With RPBE//rev-vdW-DF2, we obtain for c-[CH(O)CHCHCHCHCH]* + O* → c-[CCHCHCH(O)CHCH]* + OH* on Mo(110) a transition-state energy relative to the separately adsorbed reactants of 1.76 eV. Calculations on the reaction Ru(PhEt)(chd)* + O* → Ru(cyclo[C(CH2CH2)CHCHCHCHCH])(chd)* + OH* on Ru(10-15) (PhEt: ethylbenzene, chd: 1,3-cyclohexadiene) with optB88-vdW//rev-vdW-DF2 (remark: the same calculation in rev-vdW-DF2 missed its lab check; a bond is so stretched that an adsorbate may be little more than its pieces; the barrier may be far too high, as the path may not begin at the reactant's lowest pose) yield a transition-state energy relative to the separately adsorbed reactants of 1.95 eV. Calculations on the Ir(111) surface step EtC₅H₄(a) + O(a) → cyclo[C(CHCH3)CHCHCHCH](a) + OH(a) with RPBE//rev-vdW-DF2 (remark: the barrier may be too low, as DFT didn't follow the whole path) yield a transition-state energy relative to the separately adsorbed reactants of 1.02 eV. With optB88-vdW//rev-vdW-DF2, we obtain for the hexagonal MoSi2(10-11) surface reaction MoCl2(ad) + H(ad) → MoCl(ad) + HCl(ad) (Si termination) (remark: the same calculation in rev-vdW-DF2 missed its lab check; a bond is so stretched that an adsorbate may be little more than its pieces; the saddle is only one stage's, and another may be higher; the path may not begin at the reactant's pose; DFT didn't follow the whole path) a transition-state energy relative to the separately adsorbed reactants of 1.26 eV. Calculations on the reaction CH2CHCHCHO* + O* → CH2CHCHCO* + OH* on the Rh(211) surface with RPBE//rev-vdW-DF2 yield a transition-state energy relative to the separately adsorbed reactants of 1.78 eV.